Computed values

We ran LDA on trigonal Al1 N3 Sc2 (space group P-3m1) and found that its elastic constant C33 is 504.8 GPa, its elastic constant C44 is 156.7 GPa, its Poisson's ratio ν_H in the Hill approximation is 0.218, its polycrystalline longitudinal sound velocity is 10.24 km/s, its transverse sound velocity v_t of the polycrystalline aggregate is 6.154 km/s and its Debye temperature derived from elastic moduli is 940.6 K.
When tetragonal Cd3 Se1 Te2 (space group I-4m2) is calculated with PBEsol, the elastic constant C33 is 54.43 GPa, the elastic constant C44 is 20.30 GPa, the Poisson's ratio ν_H in the Hill approximation is 0.354, the polycrystalline longitudinal sound velocity is 3.328 km/s, the transverse sound velocity v_t of the polycrystalline aggregate is 1.581 km/s and the Debye temperature derived from elastic moduli is 166.5 K.
When trigonal Al1 Cu2 Ga1 O4 (space group P-3m1) is calculated with BLYP, the elastic constant C33 is 461.6 GPa, the elastic constant C44 is 32.51 GPa, the Poisson's ratio ν_H in the Hill approximation is 0.309, the polycrystalline longitudinal sound velocity is 6.597 km/s, the transverse sound velocity v_t of the polycrystalline aggregate is 3.465 km/s and the Debye temperature derived from elastic moduli is 514.7 K.
We ran PBE+D3(BJ) on delafossite CuInO2 and found that its elastic constant C33 is 305.1 GPa and its elastic constant C44 is 11.99 GPa.
We ran PBEsol on tetragonal BaCu2S2 and found that its elastic constant C33 is 126.2 GPa, its elastic constant C44 is 30.98 GPa, its Poisson's ratio ν_H in the Hill approximation is 0.303, its polycrystalline longitudinal sound velocity is 4.563 km/s, its transverse sound velocity v_t of the polycrystalline aggregate is 2.424 km/s and its Debye temperature derived from elastic moduli is 306.2 K.
We ran PBEsol on TaWO4 (space group I-4m2) and found that its elastic constant C33 is 325.3 GPa, its elastic constant C44 is 44.00 GPa and its Poisson's ratio ν_H in the Hill approximation is 0.286.
When hexagonal Hf1 Se4 Ta1 (space group P-6m2) is calculated with rev-vdW-DF2, the elastic constant C33 is 42.75 GPa, the elastic constant C44 is 13.88 GPa and the Poisson's ratio ν_H in the Hill approximation is 0.260.
We ran LDA on rhombohedral Br1 Cl1 Na2 (space group R-3m) (same cell size and shape as Ag2ClBr) and found that its elastic constant C33 is 57.18 GPa, its elastic constant C44 is 30.07 GPa, its Poisson's ratio ν_H in the Hill approximation is 0.300, its polycrystalline longitudinal sound velocity is 4.584 km/s, its transverse sound velocity v_t of the polycrystalline aggregate is 2.450 km/s and its Debye temperature derived from elastic moduli is 297.9 K.